r2SCAN+rVV10 gives a substrate-free Hf0.5Zr0.5O2 film 6 cation layers thick, cut parallel to the (001) plane of the tetragonal P42/nmc crystal (3.6 × 3.6 × 5.2 Å cell setting, Hf/Zr ordered in alternate layers, 2 excess O bound as peroxide per 26 Å² of each surface) (remark: not checked against measurements; the k-mesh can miss a band edge) a two-surface average ionization energy (IE) of 7.94 eV, an E_vac − E_CBM averaged over both faces of 4.46 eV and a computed band gap Eg (counting any surface states) of 3.5 eV. r2SCAN+rVV10 gives a free-standing (100) film of 8 cation layers cut from antipolar orthorhombic (Pbca) HfO2 (indexed on a 10.0 × 5.2 × 5.0 Å cell, bare) (remark: the same calculation in HSE06 missed its lab check; the k-mesh can miss a band edge) a bulk-referenced ionization potential (average of the two surfaces) of 7.97 eV.